Calculations on a B_C center (site 1 of 2) in Hf8C3N4 (#12) (1 in 6) with r2SCAN meta-GGA yield a substitution energy of 0.9 eV. Calculations on the (311) copper germanide surface (#221) (11.0 Å film) with optPBE-vdW yield a work function of 4.6 eV. Experimentally, Cu3Ge (ε1, orthorhombic, Pmmn) has a work function of 4.47 eV (film, epitaxial on c-plane sapphire, average, calibrated against HOPG, KPFM). Calculations on a B_i^0 center in Ti3Te (#223) (32-atom cell) with HSE06 hybrid DFT yield a density of states within about 0.4 eV of the Fermi level of 0.882 states/eV per atom. With Stillinger-Weber (force field), we obtain for ordered Cd0.4Hg0.2Zn0.4S (#8) a transverse speed of sound in a polycrystal of 2.440 km/s and an elastic Debye temperature of 286.6 K. Calculations on the (10-10) HfPo surface (#194) (12.8 Å film) with GGA-PBEsol yield a calculated band gap of 0.0 eV. Calculations on the (010) surface of Cd4HgSeTe4 (Cm) (6.8 Å film) with r2SCAN meta-GGA yield a surface energy of 0.3 J/m². With r2SCAN meta-GGA, we obtain for the (0001) Pt2Te surface (#194) (17.4 Å film) a density of states within about 0.2 eV of the Fermi level of 0.354 states/eV per atom. Calculations on the (100) strontium peroxide surface (#63) (12.9 Å film) with GGA-PBEsol yield a surface energy of 0.4 J/m².